Calculated properties

| Formula | Space group | Functional | G-modulus [GPa] | Modulus of elasticity [GPa] | Poisson ratio | Mass per unit volume [g/cm³] | B [GPa] | Universal anisotropy index (5G_V/GR + KV/KR − 6) |
|---|---|---|---|---|---|---|---|---|
| ScTiTa2C4 | P2/m, No. 10 | r2SCAN | 210 | 501 | 0.19 | 9.37 | 270 | 0.02 |
| Li3PaSe4 | P2/c, No. 13 | r2SCAN | 18.3 | 46.7 | 0.28 | 5.30 | 34.5 | 0.23 |
| La2Co3As4 | P-4m2, No. 115 | r2SCAN | 64.9 | 161 | 0.24 | 7.49 | 104 | 0.23 |
| BaGa3Al4 | P4/mmm, No. 123 | r2SCAN | 47.7 | 114 | 0.19 | 4.49 | 61.1 | 0.20 |